First-principles data

crystal & symmetry & case & method & calculated band-gap energy [eV] & expt. \\
\hline
Cr3Hf2Ta3C8 & P2/m & +4.5% uniaxial strain along [001] & HISS & 0.00 & - \\
FeTaNbO$_6$ & Cm & parallel spin alignment & PBEsol+U & 2.45 & - \\
Ti$_2$PtCuAl$_2$ & P$\bar{6}$m2 & - & r2SCAN & 0.00 & - \\
RhPb2 & Fm-3m & - & PBEsol & 0.00 & RhPb2 (C16, I4/mcm): band gap 0 eV (a metal, no gap) \\
ordered In$_{0.75}$Al$_{0.25}$Sb & Amm2 & - & B3LYP & 0.95 & - \\
Zr$_2$TiS$_6$ & P$\bar{3}$1c & - & PBE0-1/3 & 2.54 & - \\
Tl$_2$PbZn$_2$S$_4$ & C2/m & - & B3LYP & 2.32 & - \\
La4BiAs2Te & Imma & - & TASK & 0.00 & - \\
ScCsSe$_2$O$_8$ & P$\bar{3}$m1 & - & PBEsol0 & 6.67 & - \\
ordered MgHf$_{0.5}$Zr$_{0.5}$RhGa & P$\bar{4}$m2 & - & HSE06 & 0.00 & - \\
ScPS4 & P-1 & - & HSE06+D3(BJ) & 2.77 & - \\
Co$_2$Pd$_2$Cu & I4mm & - & HSE06 & 0.00 & - \\
Tl2PbBr4 & C2/m & -1.2% uniaxial strain along [100] & r2SCAN & 2.44 & - \\
Ag$_2$HfSO$_6$ & Fm$\bar{3}$m & under 7.5 GPa pressure & r2SCAN & 2.75 & - \\
ordered AgSbSe$_{0.5}$S$_{2.5}$ & Cm & under 1.5 GPa pressure & HSE06 & 0.00 & - \\
YPd$_2$Sb & P6$_3$/mmc & - & HSE06 & 0.00 & - \\